Calculated properties

Compound, Symmetry, Case, Theory, Remark, Result
amorphous In-Ga-Zn oxide (In:Ga:Zn = 1:2:1), -, "O atom (neighbours Ga at 1.85 Å (which has 4 O), In at 2.12 Å (5 O), In at 2.12 Å (4 O); 3.14 Å from the defect) at an O vacancy holding one H (charge +1; as H on metal; the missing O was bonded to 2 In and 1 Ga; nearest metals Ga at 1.9 Å, In at 2.3 Å, In at 2.3 Å, Zn at 3.0 Å and In at 3.7 Å)", HSE06 ΔSCF on r2SCAN geometries, "not checked against measurements; a learned potential made the glass; without the cell's charged background, about 0.2 eV higher per unit of positive charge", ΔE_B(O 1s) with respect to the pristine-film O average 0.07 eV
"4H-SiC(000-1) slab whose top C atoms each carry one H, after adsorbing 1.0 O per nm²", -, surface area of 0.98 nm² per cell, r2SCAN+rVV10, "a rebuilt layer, which a real surface needn't reach; from a provisional projection; on the hexagonally stacked one of this polytype's two terraces", "average Si-C back-bond ICOHP before surface modification (bonds that stay intact, surface Si that receives 1 added O) -7.16 eV; ⟨ICOHP⟩ of intact Si–C backbonds, after modification, surface Si with 1 added O -7.65 eV"
reaction SiHCl3* → SiHCl2* + Cl* on Si-terminated IrSi(011) (axes b < a < c) precovered with 3.8 PF3 per nm², -, in-plane cell area 1.57 nm², optB88-vdW//rev-vdW-DF2, "the same calculation in rev-vdW-DF2 missed its lab check on clean surfaces' barriers; a lower path, on which other bonds change too, may exist", activation energy from the adsorbed reactant 1.28 eV; saddle-point energy with respect to the gaseous reactant 0.78 eV
beta-Si3N4, P63/m, "carbon dopant on a nitrogen site adjacent to a magnesium dopant on a silicon site, charge 0, spin 1/2, on the N site with 3 Si at a mean 1.73 Å, about C1 symmetry, nucleus: Mg with 3 N at 1.90 to 1.92 Å and 1 C at 2.27 Å, part of the defect, 2.27 Å from the atom with the most spin", hybrid DFT (HSE06), -, ²⁵Mg quadrupolar coupling constant C_Q 23.9 MHz; asymmetry parameter η 0.31; spin density integrated over the atom's Voronoi cell 0.054 electrons; s contribution to the site's PAW-sphere spin magnetisation 0.002 electrons; PAW-sphere p spin population of the atom 0.010 electrons; atomic d spin population ρ_d (PAW sphere) 0.006 electrons
non-crystalline In-Zn oxide of metal composition In:Zn = 2:1, -, "O atom (bonded to 3 In and 1 Zn at 2.10 to 2.27 Å), quenched structure 5, no defects", r2SCAN with semicore states, such values missed their lab check; a learned potential made the glass, C_Q(¹⁷O) 2.64 MHz
non-crystalline In-Zn oxide of metal composition In:Zn = 1:2, -, "O atom (bonded to 2 In and 2 Zn; 3.13 Å from the defect) at interstitial H (charge -1; as H on metal; nearest metals Zn at 1.6 Å, Zn at 1.7 Å, In at 2.8 Å, Zn at 2.8 Å and Zn at 3.3 Å)", HSE06 on r2SCAN geometries, such values missed their lab check; a learned potential made the glass; usually not the lowest form at this charge, C_Q(¹⁷O) 2.60 MHz
0.25 ML O(hcp)/Ru(0001)-(2×2), -, "O atom (bonded to C and Si) of intact adsorbed (3-aminopropyl)triethoxysilane, adsorption density 0.57 nm⁻²", PBEsol ΔSCF on r2SCAN+rVV10 geometries, "its lab check passed, but had no case like this; the hole is probably overscreened in this small cell", BE(O 1s) relative to the Fermi edge with single-line experimental calibration 532.76 eV
a-In–Ga–Zn–O with cation ratio In:Ga:Zn = 1:3:2, -, "In atom (with a share of the trapped electrons; neighbours O at 2.08, 2.16, 2.24 and 2.33 Å; nearest metal In at 2.91 Å; 1.9 Å from the defect) at an O vacancy with one H 2.5 Å away (charge -1; as H on metal; the missing O was bonded to 2 In, 1 Ga and 1 Zn; the metals nearest to the vacant site are In at 1.8 Å, In at 1.9 Å, Ga at 2.3 Å, Zn at 2.5 Å and Zn at 3.7 Å)", LAK ΔSCF on r2SCAN geometries, "not checked against measurements; a learned potential made the glass; metals trap two of the electrons, and in HSE06 such forms are almost never as stable as charge +1; without the cell's charged background, about 0.2 eV higher per unit of positive charge", ΔE_B(In 3d) with respect to the pristine-film In average -0.35 eV
monoclinic HfO2, -, "silicon dopant on a hafnium site adjacent to a tin dopant on a hafnium site, charge +1, spin 1/2, about C1 symmetry, nucleus: O with 1 O at 2.14 Å and 3 Hf at 2.14 to 2.18 Å, with the most spin", hybrid DFT (HSE06), -, isotropic ¹⁷O HFCC -78.5 MHz; ¹⁷O dipolar hyperfine coupling T (A∥ = a_iso + 2T) -97.8 MHz; C_Q(¹⁷O) -8.95 MHz; asymmetry parameter η 0.10; spin density integrated over the atom's Voronoi cell 0.605 electrons; s contribution to the site's PAW-sphere spin magnetisation 0.014 electrons
pristine Mo(110), -, "surface Mo atom (bonded to 10 Mo, and to Hf of the adsorbate; 0.1 Å below the adsorbate-free surface's top heavy atom) beside intact adsorbed Hf(OtBu)4, adsorption density 0.65 nm⁻²", PBEsol ΔSCF on r2SCAN+rVV10 geometries, "its lab check passed, but had no case like this", BE(Mo 3d5/2) relative to the Fermi edge with single-line experimental calibration 227.42 eV; Mo 3d5/2 CLS relative to the substrate component -0.47 eV
the gas-phase ion-pair formation e⁻ + CrCp(OH) → CrCp⁺ + OH⁻ + e⁻, -, -, PBE0-D3(BJ)//ωB97X-D3(BJ), not checked against measurements, 0 K thermochemical limit for the reaction 9.05 eV
AlN, -, "beryllium dopant on an aluminum site adjacent to a beryllium dopant on an aluminum site, charge -1, spin 1/2, about Cs symmetry, nucleus: Al with 4 N at 1.87 to 1.91 Å, 1.88 Å from the atom with the most spin, mean of 2 alike", hybrid DFT (HSE06), the isotropic part lacks core polarization, ²⁷Al isotropic hyperfine coupling constant -30.0 MHz; b(²⁷Al) = (A_∥ − A_iso)/2 1.04 MHz
N_O near the interface of the SiO2-capped polar faces of GaN, -, "5.8 Å deep in a-SiO2 on Ga-face GaN (0001), interface 1, 2 Si neighbours", hybrid DFT (HSE06), one site in one model; this method missed its lab check, "vertical CTL from q = 0 to q = -1 with respect to the GaN VBM 3.72 eV; E_relax after vertical transition (0 → -1) 1.07 eV; vertical CTL from q = -1 to q = 0 with respect to the GaN VBM 1.39 eV; E_relax after vertical transition (-1 → 0) 1.26 eV; offset ΔQ of the potential energy minima in the configuration coordinate diagram, 0/-1 2.5 amu^½ Å"
pristine Cu(111), -, "C atom (in C11H10Co2O5; bonded to O and Co, and to Cu of the surface; C-O 1.16 Å, C-Co 1.76 Å, C-surface Cu 2.19 Å; one of 2 alike) of the adsorbed product of the step CCTBA → CO* + C11H10Co2O5* (CCTBA dissociates at its Co-C bond), adsorption density 1.14 nm⁻²", RPBE ΔSCF on r2SCAN+rVV10 geometries, "its lab check passed, but had no case like this; the product may have lower forms", BE(C 1s) relative to the Fermi edge with single-line experimental calibration 285.80 eV
amorphous Ga-Zn oxide (Ga:Zn = 1:5), -, "Zn atom (bonded to 5 O; 3.53 Å from the defect) at an O vacancy (charge 0; the missing O was bonded to 4 Zn; nearest metals Zn at 1.5 Å, Zn at 1.8 Å, Zn at 1.9 Å, Zn at 2.5 Å and Zn at 3.3 Å)", HSE06 on r2SCAN geometries, "such values missed their lab check; a learned potential made the glass; the sign means little, as η is near 1", QCC C_Q for Zn-67 -7.5 MHz
hexagonal Al3Ir, P63/mmc, "freestanding [10-10]-oriented nanowire, 0.79 nm in diameter,, 24-atom Al18Ir6 repeat unit", PBEsol on rescaled r2SCAN geometries, not checked against measurements, energy per atom relative to the bulk crystal at 0 K 0.888 eV/atom; (E − E_bulk)/A at 0 K (A the nominal surface area) 1.85 J m-2
tetragonal SrTiO3, -, "aluminum dopant on a titanium site adjacent to a vacant oxygen site, charge +2, spin 1/2, on the O site with 4 Sr and 2 Ti at a mean 2.49 Å, about C1 symmetry, nucleus: Sr with 11 O at 2.63 to 2.88 Å, 2.78 Å from the atom with the most spin, mean of 2 alike", hybrid DFT (HSE06), some of the distortion may be the host's own; the isotropic part lacks core polarization, ⁸⁷Sr A-tensor principal component with the smallest absolute value 0.28 MHz; strontium-87 hyperfine tensor eigenvalue with the middle absolute value 1.29 MHz; ⁸⁷Sr A-tensor principal value A_3 (ordered by increasing magnitude) 1.33 MHz
cubic C, Fd-3m, "substitutional arsenic impurity adjacent to a carbon self-interstitial, charge 0, spin 1/2, about Cs symmetry, nucleus: As with 5 C at 1.79 to 2.01 Å, part of the defect, 2.41 Å from the atom with the most spin", PBEsol on HSE06 geometries, its atoms moved far from the named sites; the isotropic part lacks core polarization; in a test radical the isotropic part was over 25% off the all-electron value, ⁷⁵As isotropic hyperfine coupling constant a_iso -1.40 MHz; ⁷⁵As dipolar hyperfine coupling A_dip (A∥ = A_iso + 2A_dip) 0.42 MHz
"Si0.5Ge0.5(100)-(2×1), with one H on each dimer atom", -, "Zn atom (in CH3Zn; bonded to C, and to Ge of the surface) of reacted ZnMe2 (split into CH3Zn (on Ge) and CH3 (on Si)), coverage 0.82 per nm²", HSE06 ΔSCF on r2SCAN+rVV10 geometries, "its lab check passed, but had no case like this; one random arrangement of the alloy; its calibration, in a metal, may not carry over; other products may be lower", "E_B(Zn 2p3/2) (adsorbate-free surface E_vac = 0, calibrated to one experimental line) 1027.33 eV"
cyclo[CH(O)CH2CH2CHCHCH2CH2CH]* on Ir(100), -, -, rev-vdW-DF2, "this method missed its lab check; some starts fell apart, so it may be short-lived", "reaction energy to form it from the gases H2O, CH4 and H2 6.19 eV"
non-crystalline Ga2O3, -, "O atom (neighbours Ga at 1.83 Å (which has 4 O), Ga at 1.85 Å (4 O), Ga at 2.01 Å (5 O)), pristine structure from quench run 8, 1 eV line broadening, absolute energy scale set by the measured peak of ZnO", r2SCAN with a full core hole, such values missed their lab check; a learned potential made the glass, "E_onset (O K-edge, σ = 0.25 Mb) 533.06 eV; center of gravity of the O K-edge absorption from 528 to 548 eV 538.93 eV; oxygen K-edge absorption peak energy (1st of 3 peaks) 534.8 eV; O K-edge photoabsorption peak location (no. 2 of 3) 538.7 eV; O K-edge photoabsorption peak location (no. 3 of 3) 541.1 eV"
the product complex of the gas-phase ligand exchange WOF4 + SiCl(CH3)3 → WOClF3 + SiF(CH3)3, -, singlet, ωB97X-D3(BJ), -, "S_rel (298 K, 1 bar, separated reactants as zero) -150.5 J/(mol K); Hirshfeld charge of the first reactant fragment -0.14 e"
reactant complex of the gas-phase protolysis MoO2(acac)2 + HCl → MoO2(acac)Cl + Hacac, -, "singlet; Hacac: acetylacetone (enol), acac: acetylacetonate", PBE0-D3(BJ)//ωB97X-D3(BJ), not checked against measurements, enthalpy relative to the separated reactants at 298 K -34.3 kJ mol⁻¹
non-crystalline Ga-Zn oxide of metal composition Ga:Zn = 2:1, -, "Ga atom (bonded to 4 O; 1.74 Å from the defect) at an O vacancy with one H 3.4 Å away (charge +1; as H on metal; the missing O was bonded to 2 Ga and 1 Zn; the metals nearest to the vacant site are Ga at 1.7 Å, Ga at 2.0 Å, Zn at 2.1 Å, Ga at 3.3 Å and Zn at 3.4 Å)", HSE06 on r2SCAN geometries, such values missed their lab check; a learned potential made the glass, nuclear quadrupole coupling constant C_Q of ⁷¹Ga -22.1 MHz